DFT results

With DFT-LDA, we obtain for the neutral Al self-interstitial in AlGa2 (P4/mmm, No. 123) (54-atom supercell, Ga-rich conditions) (remark: doubtful: it includes the strain energy of another functional's geometry) a formation enthalpy of 0.14 eV.
Calculations on Ag2Pt4SSe5 (Cm, No. 8) with TPSS (remark: doubtful: it includes the strain energy of another functional's geometry) yield an E_mix (ref. Pt2AgSe3 and Pt2AgS3, both P-3m1) of 2.649 meV atom⁻¹.
Calculations on Ge2Ti3(100) surface (P4/mbm, No. 127) (6.7-Å-thick slab) with WC yield a WF of 3.56 eV.
Calculations on NaAcPb2Se3S (Imm2) with DFT (PBEsol) yield an average electron effective mass of 0.30 m_e.